Simulation summary

Crystal	Symmetry	System	Theory	Result
Ir1 Ni1 Si4(11-20) surface	R-3m	3.9 Å thick layer	DFT-PBEsol	average DOS within approximately ±0.2 eV of the Fermi level 0.437 states/eV per atom
As2 Au3 K1 Na2	R-3m	-	DFT-HSE06	calculated widest band gap in the vicinity of the Fermi level 0.704 eV; calculated highest occupied to lowest unoccupied eigenvalue gap 0.704 eV
Co4 Cu2 Ni1 Ru1	Immm	-	SevenNet-l3i5 (machine-learned potential)	ΔH_f 0.1 eV per atom
Al1 Rh2 Ta1	-	film, in (110) orientation,, ~10 Å thick, outermost Al replaced by Ga	N12	vacuum work function 4.3 eV